DFT results

Calculations on hexagonal WC [P-6m2] with LDA yield a near-Fermi-level density of states (DOS, window half-width ≈ 0.2 eV) of 0.149 states/eV per atom.
With PBE, we obtain for a 2D sheet of P1 Te2 Ti1 Zr1 a near-Fermi-level density of states (DOS, window half-width ≈ 0.2 eV) of 0.460 states/eV per atom.
With PBEsol, we obtain for TiAs [P63/mmc] a near-Fermi-level density of states (DOS, window half-width ≈ 0.2 eV) of 0.423 states/eV per atom.
With LDA, we obtain for Ni2GeSi [P21] (-1.2% biaxial strain in the (001) plane) a near-Fermi-level density of states (DOS, window half-width ≈ 0.2 eV) of 0.369 states/eV per atom.
With PBE, we obtain for monoclinic ordered NiSi₀.₇₅Ge₀.₂₅ [Pm, #6] (-1.2% biaxial strain in the (010) plane) a near-Fermi-level density of states (DOS, window half-width ≈ 0.2 eV) of 0.280 states/eV per atom and an average in-plane stress (tensile positive) of -1.733 GPa.
With PBE+D3(BJ), we obtain for monoclinic As3 Bi2 Br3 Sb2 [Cm, #8] (-3.6% uniaxial strain along [010]) a near-Fermi-level density of states (DOS, window half-width ≈ 0.2 eV) of 0.255 states/eV per atom, a strain energy of 4.771 meV/atom and a σ_uniaxial (tensile > 0) of -1.514 GPa.
Calculations on trigonal ordered AsGa₀.₅Al₀.₅N₂ [P3m1, #156] (on the lattice of In2GaAlN4) with r2SCAN yield a near-Fermi-level density of states (DOS, window half-width ≈ 0.2 eV) of 0.242 states/eV per atom.
With r2SCAN, we obtain for TiCrAlC [P-3m1] (+1% biaxial strain in the (0001) plane) a near-Fermi-level density of states (DOS, window half-width ≈ 0.2 eV) of 0.424 states/eV per atom.
With PBEsol, we obtain for orthorhombic Co3 Ge1 Si2 [Cmmm, #65] (+2% biaxial strain in the (010) plane) a near-Fermi-level density of states (DOS, window half-width ≈ 0.2 eV) of 0.894 states/eV per atom, a spin polarization P close to the Fermi level of -54.98 %, a largest atomic spin magnetic moment of 0.583 μ_B, a strain energy of 5.743 meV/atom and an average in-plane stress (tensile positive) of 3.959 GPa.
Calculations on nickeline (nickel arsenide) [P6₃/mmc, #194] (at 15 GPa) with MS2 yield a near-Fermi-level density of states (DOS, window half-width ≈ 0.2 eV) of 0.378 states/eV per atom and an average vF of 6.908 10⁵ m/s.
With PBE, we obtain for trigonal Fe1 Ni2 O3 [P3̄m1, #164] (-0.8% biaxial strain in the (10-10) plane) (remark: not the ground state) a near-Fermi-level density of states (DOS, window half-width ≈ 0.2 eV) of 0.830 states/eV per atom, a spin polarization P close to the Fermi level of -51.42 % and a largest atomic spin magnetic moment of 3.623 μ_B.
Calculations on La2NiLiSb4 [P-4m2] (+2% biaxial strain in the (100) plane) with revPBE yield a near-Fermi-level density of states (DOS, window half-width ≈ 0.2 eV) of 0.450 states/eV per atom.